Computed values

B2 RhAl in Pm-3m, +2% strain applied along the [110] axis / DFT-PBEsol / lowest optical phonon frequency at Γ (imaginary shown as negative) 264.9 cm⁻¹
ScGa2 in Cmcm / BEEF-vdW / N(E) within ~0.2 eV of EF 0.574 states/eV per atom
Na2La2SeS3 in Cm / DFT-r2SCAN / directional harmonic mean hole mass ⟨1/mh*⟩⁻¹ 1.164 m0 / highest Gamma-point phonon wavenumber of the calculated cell 247.1 cm⁻¹ / energy relative to the composition-weighted average of NaLaSe2 and NaLaS2 in their R-3m forms 3.277 meV/atom
TlGa3Al2N6 in P3m1 / DFT-r2SCAN / cell volume per atom 11.9 Å³/atom